Crystal, Symmetry, Functional, Remark, Magnetization M [Bohr magnetons per atom]
LT-TbTiGe, -, PBE, 4f moments left out, 0.07
V3F10, C2/m, r2SCAN+U, -, 0.38
Ag2PdBr6, I4/m, HSEsol, -, 0.00
SbAsO4, C2/c, r2SCAN+D4, -, 0.00
Na3Co2FeO6, C2/m, r²SCAN, -, 0.00
CsTaO2Cl2, P-62m, r2SCAN+rVV10, -, 0.00
CsTlAg2Se2, P4mm, r2SCAN+rVV10, -, 0.00
SrHgO2, R-3m, r2SCAN+U, -, 0.00
Sc2Be2C2S, R-3m, r²SCAN, -, 0.00
LiBi3O4Br2, Amm2, r2SCAN+rVV10, -, 0.00
Cr2O3F, Pc, r2SCAN+U, -, 0.83
RbPS3, R3m, r²SCAN, -, 0.00